Simulation summary

## α-In2Se3-type monolayer of Al2S2Se (S-Al-Se-Al-S from the bottom), polar starting point (bottom metal in tetrahedra, top metal in octahedra), relaxed
DFT (PBEsol) results
remark: not checked against measurements; another form is lower than the polar one
lattice const.: 3.601 Å
thickness t between the top and bottom planes of atoms: 6.03 Å
height of the central anion above the average metal height: 0.347 Å
2D polarization Pz (+z upward, normal to the layers): -17.52 pC/m
vacuum-to-vacuum electrostatic potential step (top minus bottom): -1.979 V

## amorphous oxide of In and Zn in the atomic ratio 1:2, O atom (bonded to 1 In and 4 Zn; to 1 In and 3 Zn without the defect; 2.89 Å from the defect) at an O vacancy holding one H (charge +1; as H on metal; the missing O was bonded to 1 In and 3 Zn; nearest metals Zn at 1.9 Å, Zn at 2.0 Å, In at 2.3 Å, Zn at 2.6 Å and Zn at 3.4 Å)
r2SCAN meta-GGA results
remark: such values missed their lab check; a learned potential made the glass
¹⁷O quadrupole coupling C_Q (eQV_zz/h): -2.18 MHz
ηQ: 0.45

## amorphous Ga2O3, O atom (bonded to 3 Ga at 1.88 to 1.93 Å), defect-free, quenched sample 5
r2SCAN meta-GGA results
remark: such values missed their lab check; a learned potential made the glass
¹⁷O quadrupole coupling C_Q (eQV_zz/h): 5.01 MHz
ηQ: 0.33

## pristine (1-102) face of the α polymorph of Al2O3, ordered monolayer of the phosphonic acid C10H6F17O3P (R-PO(OH)2 → RPO3H* + H*, R = 1H,1H,2H,2H-perfluorodecyl, H* on a surface anion), coverage 2.05 molecules nm⁻², 1 per surface cell
rev-vdW-DF2 results
remark: this kind of calculation missed its lab check; such changes were mostly too negative
surface-dipole contribution to the work function change on coating (vacuum-level step, no band bending): 0.60 eV

## SiCl4* → SiCl3* + Cl* on Si-terminated RhSi(011) (MnP type, b < a < c) with 20.2 Rh nm⁻² preadsorbed, 1.58 nm² surface supercell
optB88-vdW//rev-vdW-DF2 results
remark: the same calculation in rev-vdW-DF2 missed its lab check on clean surfaces' barriers; the saddle is mainly another motion than the bond's breaking; it binds differently on the clean surface
ΔEa,app (covered − clean), with gas-phase reference states: -1.03 eV

## bare Pt(111), ordered monolayer of the thiol C11H25NS (R-SH → RS* + ½ H2, R = 11-aminoundecyl), 4.28 molecules per nm², 2 per cell
rev-vdW-DF2 results
remark: this kind of calculation missed its lab check; such tilts were far too large
average tail tilt angle from the surface normal: 40.5 °

## amorphous In-Ga-Zn oxide (In:Ga:Zn = 3:1:2), In atom (bonded to 5 O; 3.86 Å from the defect) at an O vacancy with one H 2.0 Å away (charge -1; as H on metal; the missing O was bonded to 3 In; the metals nearest to the vacant site are In at 1.7 Å, In at 1.7 Å, In at 2.2 Å, Ga at 3.6 Å and Ga at 3.6 Å)
HSE06 on r²SCAN geometries results
remark: such values missed their lab check, which had only other elements; a learned potential made the glass; metals trap two of the electrons, and in HSE06 such forms are almost never as stable as charge +1
C_Q(¹¹⁵In): 251 MHz

## HfZrO4 (Pc), La on Hf's site next to Mg on Hf's site, polar orthorhombic phase, Hf and Zr in alternate (001) planes, charge 0, spin 1/2, about C1 symmetry, nucleus: O with 2 Hf at 2.08 to 2.14 Å, 1 O at 2.15 Å and 1 Zr at 2.22 Å, 2.15 Å from the atom with the most spin
PBEsol on HSE06 geometries results
remark: a lower, rearranged state exists
isotropic hyperfine interaction with the oxygen-17 nucleus: -42.3 MHz
¹⁷O dipolar hyperfine coupling T (A∥ = a_iso + 2T): -57.6 MHz
¹⁷O NQCC: -4.87 MHz
Voronoi spin population of the atom: 0.366 electrons

## monoclinic O2Zr (P2_1/c, No. 14), carbon replacing oxygen next to hafnium replacing zirconium, charge -1, spin 1/2, on the O site with 4 Zr at a mean 2.21 Å, about C1 symmetry, nucleus: Zr with 6 O at 2.06 to 2.33 Å and 1 C at 2.19 Å, 2.19 Å from the atom with the most spin
PBEsol on HSE06 geometries results
remark: this charge is never the stable one
⁹¹Zr nuclear quadrupole coupling constant (NQCC): -26.2 MHz
Voronoi spin population of the atom: 0.023 electrons

## amorphous In2O3 (a-In2O3), H atom (neighbours In at 1.88 Å (which has 4 O), In at 1.93 Å (5 O); nearest O at 2.67 and 2.71 Å) at an O vacancy holding one H (charge +1; as H on metal; the missing O was bonded to 4 In; nearest metals In at 1.9 Å, In at 2.2 Å, In at 2.2 Å, In at 2.7 Å and In at 3.4 Å)
LAK on r²SCAN geometries results
remark: such values missed their lab check, which had only other elements; a learned potential made the glass
²H QCC (C_Q): 0.057 MHz
ηQ: 0.28

## oxygen vacancy near the Al2SiO5/GaN(0001) interface, 3.0 Å into the amorphous Al2SiO5 from interface 1, the Ga face, (0001), of GaN against Al2SiO5, total charge +1, reaction: H in the O vacancy → the vacancy + H on a nearby anion
r²SCAN + transition-state theory with a kT/h prefactor results
remark: one path at one site in one model; the products have a lower arrangement; not checked against measurements
common logarithm of the zero-point-corrected back-reaction rate in s⁻¹ at 125 °C: 4.7
common logarithm of the zero-point-corrected back-reaction rate in s⁻¹ at 400 °C: 8.3

## Al2MgO4 spinel (Fd-3m, No. 227), silver interstitial defect, under the most favourable growth conditions for the dopant, Δμ_Ag = 0 eV relative to the elemental phase
r²SCAN with HSE06 band edges results
remark: a lower state may be missing; an unsure finite-size correction; not checked against measurements
formation energy at the VBM for charge state +4: 0.16 eV
formation energy at the VBM for charge state +3: 0.23 eV